Calculated properties

RPBE at r²SCAN's lattice gives a N–Ti defect pair (N_O–Ti_Mg) in MgO (magnesia) (q = +1, C_4v) a length of the defect's N-Ti bond of 1.816 angstrom.